First-principles data

gaseous (SiMe2O)3 (name: hexamethylcyclotrisiloxane) was studied in ωB97M-V without VV10//ωB97X-D3(BJ), where its dipole moment μ equals 0.02 D and its mean static electronic polarizability volume α′ equals 21.8 Å3.
a two-atom system of uncharged Rh and Tl in free space (positive sign corresponds to δ+ on Tl, lowest electronic state obtained) was studied in scalar-relativistic r²SCAN, where its dipole moment at a separation of 1.5 Å equals 0.30 D, its dipole moment at a separation of 1.6 Å equals 0.07 D, its dipole moment at a separation of 1.8 Å equals -0.15 D, its dipole moment at a separation of 2 Å equals -0.36 D, its dipole moment at a separation of 2.2 Å equals 0.27 D and its dipole moment at a separation of 2.4 Å equals 0.37 D.
gaseous PH(iPr) (name: hydrido(isopropyl)phosphorus) was studied in ωB97M-V without VV10//ωB97X-D3(BJ), where its dipole moment μ equals 1.40 D.
Within ωB97M-V without VV10//ωB97X-D3(BJ), gaseous Ru(NH2) (name: amidoruthenium) is found to have a dipole moment μ of 1.60 D.